Simulation summary

Ir₃Rh [I4/mmm, no. 139] was studied in DFT (PBEsol), where its a-axis length equals 3.816 Å, its c equals 7.638 Å, its crystallographic density Dx equals 20.29 g/cc, its mean nearest-neighbour distance equals 2.699 Å and its separation of the closest pair of atoms equals 2.699 Å.

Within PBEsol+D3, a neutral Cd vacancy in Cd4Se3S [P-43m] (32-atom cell) (remark: doubtful: the moment doesn't fit the electron count, so bands are partly filled on this k-mesh) is found to have a total magnetic moment per cell of 0.860 Bohr magnetons and a largest local magnetic moment (spin contribution) of 0.127 Bohr magnetons.

The (0001) surface of MnFe2 [P-3m1] (4.8 Å film) was studied in DFT (PBEsol), where its work function equals 4.33 eV.

GeSiO4 [P21] was studied in DFT (PBE), where its mean atomic volume equals 15.5 Å3/atom.

Within DFT (PBE), Ir₃Pd [Pm3̄m, no. 221] is found to have a mean atomic volume of 14.7 Å3/atom.

Ni2GeSi [P21] was studied in DFT-LDA (remark: doubtful: it includes the strain energy of another functional's geometry), where its enthalpy of formation equals -0.35 eV/atom.

A (112̄0)-oriented surface of LiS₂Sc [R3̄m, no. 166] (3.7 Å slab) was studied in DFT (PBE), where its mean nearest-neighbour distance equals 2.398 Å, its slab thickness d between the centres of the outermost atoms equals 2.145 Å and its separation of the closest pair of atoms equals 2.394 Å.

A (111)-oriented surface of L12 MnNi₃ (4.0 Å slab) was studied in DFT (PBEsol), where its E_surf equals 2.38 J m-2.